Simulation summary

| Compound | Symmetry | Method | Result |
|---|---|---|---|
| CaZn2(PO4)2 | P-1 | r2SCAN | nearest-neighbour bond length d(P–O) 1.51 Å; nearest-neighbour bond length d(Zn–O) 1.91 Å; nearest-neighbour bond length d(Ca–O) 2.33 Å |
| MoFeO4Cl | P4/nmm, no. 129 | r2SCAN+U | nearest-neighbour bond length d(Mo–O) 1.76 Å; nearest-neighbour bond length d(Fe–O) 1.96 Å; nearest-neighbour bond length d(Fe–Cl) 2.24 Å |
| Na$_3$Sc$_2$B$_3$O$_9$ | R-3c | r2SCAN | nearest-neighbour bond length d(B–O) 1.37 Å; nearest-neighbour bond length d(Sc–O) 2.01 Å; nearest-neighbour bond length d(Na–O) 2.43 Å |
| PbFCl-type BaIF | - | r2SCAN+rVV10 | nearest-neighbour bond length d(Ba–F) 2.68 Å; nearest-neighbour bond length d(Ba–I) 3.58 Å |
| Li8N2Se | I41md | r2SCAN | nearest-neighbour bond length d(Li–N) 1.92 Å; nearest-neighbour bond length d(Li–Se) 2.62 Å |
| BaSrHfSnO6 | F-43m | r2SCAN | nearest-neighbour bond length d(Sn–O) 2.05 Å; nearest-neighbour bond length d(Hf–O) 2.07 Å; nearest-neighbour bond length d(Ba–O) 2.91 Å; nearest-neighbour bond length d(Sr–O) 2.91 Å |
| Cr$_4$ZnCuSe$_8$ | F-43m | r2SCAN | nearest-neighbour bond length d(Cu–Se) 2.40 Å; nearest-neighbour bond length d(Zn–Se) 2.43 Å; nearest-neighbour bond length d(Cr–Se) 2.52 Å |
| NiSiF6 | No. 148 | r2SCAN+U | nearest-neighbour bond length d(Si–F) 1.69 Å; nearest-neighbour bond length d(Ni–F) 2.01 Å |
| Mn3GaVSe8 | R3m | r2SCAN | nearest-neighbour bond length d(Ga–Se) 2.43 Å; nearest-neighbour bond length d(V–Se) 2.48 Å; nearest-neighbour bond length d(Mn–Se) 2.49 Å |
| VSr$_2$O$_4$Cl | Pbcm | r2SCAN | nearest-neighbour bond length d(V–O) 1.71 Å; nearest-neighbour bond length d(Sr–O) 2.53 Å; nearest-neighbour bond length d(Sr–Cl) 2.97 Å |
| NaCdVO4 | Cmcm | r2SCAN | nearest-neighbour bond length d(V–O) 1.68 Å; nearest-neighbour bond length d(Cd–O) 2.25 Å; nearest-neighbour bond length d(Na–O) 2.26 Å |
| YRuGa3 | Pm-3m | r2SCAN | nearest-neighbour bond length d(Ru–Ga) 2.65 Å; nearest-neighbour bond length d(Y–Ga) 2.95 Å |
| Zn$_2$SrBaO$_2$Se$_2$ | P3m1 | r2SCAN | nearest-neighbour bond length d(Zn–O) 1.89 Å; nearest-neighbour bond length d(Sr–O) 2.45 Å; nearest-neighbour bond length d(Ba–O) 2.51 Å; nearest-neighbour bond length d(Zn–Se) 2.53 Å |
| Ti3V5O16 | Cm | r2SCAN+U | nearest-neighbour bond length d(V–O) 1.84 Å; nearest-neighbour bond length d(Ti–O) 1.91 Å |
| UCr$_2$O$_6$ | P-31m | r2SCAN+U | nearest-neighbour bond length d(Cr–O) 1.97 Å; nearest-neighbour bond length d(U–O) 2.10 Å |
| ThCr2Si2-type Co$_2$LaP$_2$ | - | r2SCAN | nearest-neighbour bond length d(Co–P) 2.20 Å; nearest-neighbour bond length d(La–P) 3.16 Å |